Cd₄OS₃ (I4̄2m, #121) by HSE06 (remark: or more) => HSE06 minimum direct CB1–CB2 splitting near the CBM 3 eV
cubic ZnS(110) grown on NaHoS₂(0001), fit 4 by r²SCAN+rVV10 with HSE06 band edges (remark: 4f levels left out) => valence band discontinuity ΔE_v (positive if higher in ZnS) -2.55 eV, conduction band discontinuity ΔE_c (positive if higher in ZnS) -2.25 eV
C₄TaW₃ (P6̄m2, #187) by r2SCAN => net magnetization 0.00 μB per atom
BaHfₓSn₁₋ₓO₃ (x = 0.25)/SrZrₓHf₁₋ₓO₃ (x = 0.75) heterostructure, pseudomorphic on BaHf₀.₂₅Sn₀.₇₅O₃(001) by a dielectric-dependent hybrid+SOC (remark: this method failed a lab check: barrier for electrons) => conduction band discontinuity ΔE_c (positive if higher in SrZr₀.₇₅Hf₀.₂₅O₃) 1.46 eV
KBr(100) grown on Cu₃PSe₄(110) by r²SCAN+rVV10 with HSE06 band edges => valence band discontinuity ΔE_v (positive if higher in KBr) -1.52 eV, conduction band discontinuity ΔE_c (positive if higher in KBr) 2.93 eV
PbHfO4 (P2/c) by r2SCAN => V/N 13.0 Å3/atom
MgF₂(110) grown on CsF(110), fit 3 by r²SCAN+rVV10 => work of interfacial separation 0.671 J m-2, shortest interatomic distance across the interface 1.90 angstrom, interface dipole potential 2.71 eV
MoSe₂(0001) grown on AlP(110) by r²SCAN+rVV10 with HSE06 band edges => valence band discontinuity ΔE_v (positive if higher in MoSe₂) 1.03 eV, conduction band discontinuity ΔE_c (positive if higher in MoSe₂) 0.167 eV
Mg7Zn8In5N5S15 (Pmc21) by an estimate of the branch point (r²SCAN) => branch-point energy E_BP above the valence-band edge 1.65 eV
V₂MoO₈(010) grown on Ta₃N₅(001) by r²SCAN+rVV10 with HSE06 band edges => valence band discontinuity ΔE_v (positive if higher in V₂MoO₈) -1.44 eV, conduction band discontinuity ΔE_c (positive if higher in V₂MoO₈) -1.72 eV
Fm-3m AcH2(110) on Fm-3m NaBr(110) by r²SCAN+rVV10 => shortest interatomic distance across the interface 2.60 angstrom, interface dipole potential -0.645 eV
Fm-3m NbC(100) on Fm-3m CaO(100) by r²SCAN+rVV10 => shortest interatomic distance across the interface 2.02 angstrom, interface dipole potential 2.11 eV
Ti₃SiC₂/InP(001) Schottky junction by r2SCAN => interfacial energy γ -0.627 J m-2
TbMg(110) grown on Lu₂Si₂O₇(110) by r²SCAN+rVV10 (remark: this method failed a lab check: work of separation) => work of interfacial separation 1.09 J m-2
MgCl₂(0001) grown on SnS₂(0001) by r²SCAN+rVV10 => work of interfacial separation 0.222 J m-2, shortest interatomic distance across the interface 3.75 angstrom, interface dipole potential -0.0659 eV
Be₅Pt₃Ti₄ (Amm2, #38) by r2SCAN => largest local moment 0.53 Bohr magnetons, saturation magnetisation μ_0M_s 0.00 T, abs(P(E_F)) 0.00 %, E(lowest non-FM order) − E(FM) -7 meV per magnetic atom
InAs₁₋ₓSbₓ (x = 0.0625)/InₓAl₁₋ₓAs (x = 0.5) heterostructure, pseudomorphic on InAs(001) by HSE06+SOC => conduction band discontinuity ΔE_c (positive if higher in In₀.₅Al₀.₅As) 0.617 eV, valence band discontinuity ΔE_v (positive if higher in InAs₀.₉₃₇₅Sb₀.₀₆₂₅) 0.198 eV, calculated bandgap of InAs₀.₉₃₇₅Sb₀.₀₆₂₅ 0.212 eV, calculated bandgap of In₀.₅Al₀.₅As 1.03 eV
Al₀.₅Ga₀.₅As₀.₅P₀.₅/MgS heterostructure, pseudomorphic on GaAs(110) by HSE06+SOC (remark: this method failed a lab check: barrier for electrons) => conduction band discontinuity ΔE_c (positive if higher in MgS) 0.217 eV
KBr(110) grown on YPtSb(110), fit 3 by r²SCAN+rVV10 => work of interfacial separation 0.479 J m-2, shortest interatomic distance across the interface 2.96 angstrom, interface dipole potential -1.58 eV
I4/mcm TiSb2(110) on P63mc AlN(11-20) by r²SCAN+rVV10 with HSE06 band edges (remark: this method failed a lab check: a barrier's change between two metals on one substrate) => electron barrier height 2.64 eV, hole barrier height 3.00 eV
C₂Te₃Y₅ (P6₃/mmc, #194) by r²SCAN+rVV10 => bulk elastic modulus 87 GPa
amorphous Lu0.7Al0.3O1.5 on 4H-SiC by dielectric-dependent PBE0 (remark: a learned potential made the glass) => calculated electronic band gap of the insulating layer 6.14 eV
PtSi(100) grown on Pb₂ZrTiO₆(110) [perovskite (100)] by r²SCAN+rVV10 (remark: this method failed a lab check: work of separation) => work of interfacial separation 2.01 J m-2
Pt(111) grown on NbO(110), fit 3 by r²SCAN+rVV10 => work of interfacial separation 3.50 J m-2, shortest interatomic distance across the interface 2.45 angstrom, contact potential difference 3.29 eV
2D heterostructure ZrS₂/WS₂ by r²SCAN+rVV10 with HSE06 band edges => conduction band discontinuity ΔE_c (positive if higher in ZrS₂) -1.21 eV
MnNb3N3 (Pm-3m) by r2SCAN => net magnetization 0.58 μB per atom
Os₃ScTiZr (P3m1, #156) by r2SCAN => enthalpy of formation -0.61 eV per atom
β-AlₓIn₁₋ₓGaO₃ (x = 0.5)/β-Al₁.₅In₀.₂₅Ga₀.₂₅O₃ heterostructure, pseudomorphic on β-Ga₂O₃(001) by a dielectric-dependent hybrid+SOC => conduction band discontinuity ΔE_c (positive if higher in β-Al₁.₅In₀.₂₅Ga₀.₂₅O₃) 0.899 eV, calculated bandgap of β-Al₀.₅In₀.₅GaO₃ 4.81 eV, calculated bandgap of β-Al₁.₅In₀.₂₅Ga₀.₂₅O₃ 6.21 eV
C₅GaTi₄ (P3m1, #156) by r2SCAN => bulk elastic modulus 230 GPa
BeIr₂Mg₂ (P4/mbm, #127) by r2SCAN => ρ_calc 9.75 g cm⁻³, energy relative to competing phases 73 meV/atom, cohesive energy 4.70 eV per atom, DOS at E_F 0.41 per eV per atom
MgO(100) grown on NdOBr(001) by r²SCAN+rVV10 with HSE06 band edges (remark: 4f levels left out) => valence band discontinuity ΔE_v (positive if higher in MgO) 1.73 eV, conduction band discontinuity ΔE_c (positive if higher in MgO) 2.93 eV
K₂Te(111) with a fcc Co(111) overlayer by r²SCAN+rVV10 with HSE06 band edges (remark: this method failed a lab check: a barrier's change between two metals on one substrate) => electron barrier height 0.176 eV, hole barrier height 2.61 eV